Computed values

Crystal & Space group & Case & Theory & Result & measured \\
\hline
tetragonal HfO$_2$ & - & - & GW (G₀W₀@PBE) & theoretical E$_g$ 6.28 eV & HfO2 (phase not stated): band gap = 6.0 eV (gate oxide) \\
InTe-II & - & - & WC & mean density of states in a window of roughly ±0.2 eV centred on E$_F$ 0.462 states/eV per atom & - \\
PbHfO3 & P4mm & +0.8% uniaxial strain along [001] & DFT-PBEsol & E$_{strain}$ 0.437 meV atom⁻¹; uniaxial normal stress (compression negative) 1.206 GPa & - \\
nickel antimonide (NiSb) & No. 225 & - & AM05 & mean density of states in a window of roughly ±0.2 eV centred on E$_F$ 0.662 states/eV per atom; average Fermi velocity 8.554 10⁵ m/s & - \\
Fe-Co-Ni compound Fe$_2$CoNi & No. 123 & uniaxially strained by -2.25% along [100], zero transverse strain & PET-OMat-S (machine-learned potential) & E$_{strain}$ 4.237 meV atom⁻¹; uniaxial normal stress (compression negative) -5.309 GPa & - \\
Cu4In3GaO8 & P-3m1 & +1.5% biaxial strain in the (0001) plane, other dimensions held & DFT-PBEsol & average nearest-neighbor distance 1.919 Å; distance from copper to the closest atom in its first coordination shell 1.837 Å; longest center-to-vertex distance in the Cu coordination polyhedron 1.838 Å & - \\
sodium palladium oxide (Na$_2$PdO$_6$) & No. 148 & - & LAK & theoretical smallest valence-to-conduction band gap at the same k-point 0.876 eV & - \\
potassium lithium manganese fluoride (K$_2$LiMnF$_6$) & No. 139 & - & PBE+U & heat of formation -3.03 eV/atom & - \\